First-principles data

Within Stillinger-Weber (force field), monoclinic ordered HgS0.8Se0.2 (Cm, No. 8) is found to have a volume of 26 Å³/atom.
Y4ZnAl (P4/mmm) was studied in DFT-r2SCAN, where its volume equals 27 Å³/atom.
Within optB88-vdW, ZrNbN2 (P4/mmm) (remark: doubtful: the pseudopotential, basis or grid may have caused an error) is found to have a volume of 12 Å³/atom.
Within r2SCAN-L, tetragonal Ni1 P2 Si1 (P-4m2, No. 115) is found to have a volume of 17 Å³/atom.
chalcopyrite-type CuPN2 (+2.25% uniaxial strain along [110]) was studied in DFT-r2SCAN, where its volume equals 10 Å³/atom.
Ba3ZrSnPbO9 (P3m1) was studied in MACE-MPA-0 (machine-learned potential), where its volume equals 15 Å³/atom.
orthorhombic Mo1 N1 W1 (Pmmn, No. 59) was studied in DFT-r2SCAN, where its volume equals 12 Å³/atom.
Within BEEF-vdW, rhombohedral ordered LiMg0.5Hg0.5N (R3m, No. 160) is found to have a volume of 12 Å³/atom.
rhombohedral Br4 Ra1 Sr1 (R-3m, No. 166) was studied in DFT-r2SCAN, where its volume equals 37 Å³/atom.
CuIn4AlSe8 (P-42m) was studied in DFT-r2SCAN, where its volume equals 28 Å³/atom.
Within vdW-DF-C09, hexagonal N1 W3 (P6322, No. 182) is found to have a volume of 13 Å³/atom.
Within DFT-r2SCAN, monoclinic Co1 Fe1 Si2 Sn2 (C2, No. 5) is found to have a volume of 15 Å³/atom.
V4Co4Si3Ge (P-43m) was studied in DFT (LDA), where its volume equals 13 Å³/atom.
InAl5AsSb5 (P3m1) was studied in HISS, where its volume equals 29 Å³/atom.
Within rVV10, rhombohedral S5 Se1 Zr3 (R3, No. 146) (+0.5% biaxial strain in the (0001) plane) is found to have a volume of 24 Å³/atom.
Within vdW-DF-C09, orthorhombic ordered Mg0.5Zn0.5Te (Pmc21, No. 26) (-2.4% biaxial strain in the (100) plane) is found to have a volume of 31 Å³/atom.